rock-salt InAs [Fm-3m], (110) surface, 12.0 Å film
functional: LDA
remark: doubtful: it includes the strain energy of another functional's geometry
surface energy: 0.75 J/m2
expt.: InAs (F-43m): surface energy 0.43 J/m² (single crystal, (110) face, indentation)

La2Ni2GeSi [P4mm], As substituting for Si, 1 in 4
functional: PBEsol
substitution energy: -0.57 eV

Ti2Pd2GaBi [I-42d]
functional: optB86b-vdW
hole mass (harmonic mean over directions): 1.009 m_e

B4C2SeS [I-4]
functional: PBEsol+D3(BJ)
median energy of the optical transitions: 6.852 eV

PtTe, thin film exposing the (101) face, about 14 Å thick, with Se for the outermost Te
functional: PBEsol
mean distance to the nearest neighbour: 2.510 Å
height between the outermost atoms: 10.85 Å
distance from a replaced site to the nearest atom of the rest of the film: 2.377 Å

Li3Hg2In3S8 [P-4]
functional: PBEsol
formation energy: -0.76 eV/atom

Nb3Rh [Pm-3n]
functional: r2SCAN+SOC
density of states within about 0.4 eV of the Fermi level: 0.818 states/eV per atom

Cs5HF4 [I4/m], neutral H interstitial, 30-atom cell, from the pure elements
functional: HSE06
remark: doubtful: it includes the strain energy of another functional's geometry
formation energy: 1.48 eV

B1 magnesium selenide, Be replacing Mg, 1 in 27
functional: HSE06
substitution energy: 2.16 eV

CdZnS2 (010) [Pmc21], 6.9 Å film
functional: HISS
electron affinity: 3.38 eV

In2BiTe [Cmcm], (110) surface, 9.1 Å film
functional: PBEsol
surface energy: 0.27 J/m2

CaFeNiSi2 [I-4m2]
functional: HSE06
remark: doubtful: it includes the strain energy of another functional's geometry
formation energy: -0.30 eV/atom

Sn3Sb2Se6 (10-10) [P-31m], 12.1 Å film
functional: r2SCAN
remark: doubtful: the cell's symmetry or starting geometry may have kept it from a lower structure
density of states within about 0.2 eV of the Fermi level: 0.180 states/eV per atom

L10 NiFe [P4/mmm]
functional: r2SCAN+rVV10
density of states within about 0.4 eV of the Fermi level: 0.614 states/eV per atom
spin polarisation near the Fermi level: -57.99 %
largest spin moment on one atom: 2.962 μB
expt.: Fe0.5Ni0.5 (alloy, Fm-3m): ordered moment 2.54 μB (single crystal, for Fe, 300 K, disordered, neutron scattering)

Cd3O2S [Cc]
functional: RS-DDH
calculated widest gap near the Fermi level: 1.174 eV
calculated gap between filled and empty levels: 1.174 eV

CV2, (110) film, about 7 Å thick, with Ti for the outermost V
functional: r2SCAN
work function: 2.75 eV

tetragonal TlS [I4/mcm], (100) surface, 7.7 Å film
functional: r2SCAN+rVV10
electron affinity: 4.38 eV

Ga3Al3P4As2 [Pm], Sb replacing As (next to 1 Al and 3 Ga), 1 in 4
functional: HISS
calculated widest gap near the Fermi level: 2.030 eV
calculated gap between filled and empty levels: 2.030 eV

Nb4Ru5Zn (110) [P4/mmm], 4.4 Å film
functional: vdW-DF2
work function: 4.74 eV

LiRuO3 [C2/m]
functional: optB88-vdW
density of states within about 0.4 eV of the Fermi level: 0.468 states/eV per atom

Pt4BiSb3As4 [R3]
functional: HSE06
remark: doubtful: it includes the strain energy of another functional's geometry
energy of mixing from PtSbAs and PtBiAs in the P213 structure: 6.167 meV/atom

HfTi3Ge2 [Fmm2]
functional: r2SCAN
lattice constant a: 5.281 Å
lattice constant b: 5.283 Å
lattice constant c: 14.59 Å
density: 7.626 g/cm³
mean distance to the nearest neighbour: 2.687 Å
mean distance from Hf to its 5 nearest neighbours: 2.719 Å

Ti4Ge2AlPb [P2/m]
functional: HSE12
volume: 18.5 Å³/atom

FeCo5 [P4/mmm]
functional: MACE-MPA-0 (machine-learned potential)
volume: 11.1 Å³/atom

MgZn3Se4 [P-43m], neutral vacancy on the Se sublattice, 32-atom cell, from the pure elements
functional: HSE06
remark: doubtful: it includes the strain energy of another functional's geometry
formation energy: 3.87 eV

NiAuSn4 [P4/mmm]
functional: r2SCAN
density of states within about 0.2 eV of the Fermi level: 0.399 states/eV per atom

WRh3 [P63/mmc], Cr replacing W, 1 in 6
functional: r2SCAN
substitution energy: 0.53 eV

IrPtTe6 [R-3], Mn replacing Ir, 1 in 4
functional: HSE06
net spin moment of the cell: 3.397 μB
largest spin moment on one atom: 3.827 μB

MoMnFeAl [F-43m]
functional: OFR2
density of states within about 0.4 eV of the Fermi level: 0.575 states/eV per atom

U2CrN3 [Immm]
functional: PBEsol
magnetic moment: 0.27 μB/atom

CaZr4Zn5 [P4/mmm], (110) surface, 4.7 Å film
functional: PBEsol
surface energy: 1.55 J/m2

Ti2NbAl5 [I4/mmm]
functional: HSE06
density of states within about 0.4 eV of the Fermi level: 0.417 states/eV per atom